| Compound | Symmetry | System | Functional | Remark | Result |
|---|---|---|---|---|---|
| α-quartz SiO2 | P3221 | interstitial H next to interstitial H, charge -1, spin 1/2, about C2 symmetry, nucleus: Si with 2 H at 1.63 Å and 4 O at 1.68 to 1.73 Å, 1.63 Å from the atom with the most spin | DD-PBE0 on HSE06 geometries | this charge is never the stable one | Voronoi spin population of the atom 0.045 electrons |
| InGaZnO₄ with an amorphous structure | - | Ga atom (bonded to 5 O; 2.55 Å from the defect) at interstitial H (charge -1; as a hydroxyl; nearest metals Ga at 2.6 Å, Zn at 2.6 Å, Zn at 2.8 Å, In at 2.9 Å and In at 3.1 Å) | LAK on r²SCAN geometries | such values missed their lab check; a learned potential made the glass; metals trap two of the electrons, and in HSE06 such forms are almost never as stable as charge +1 | C_Q(⁷¹Ga) -15.4 MHz |